Computed values

Crystal	Space group	Case	Method	Remark	Electron effective mass [m0]
Ca2Ti2SnO8	C2/m	+3% uniaxial strain along [001], other dimensions held	LDA	doubtful	2.10
ordered ZnSe0.2Te0.8	I-4	-	PBEsol+D3	-	0.09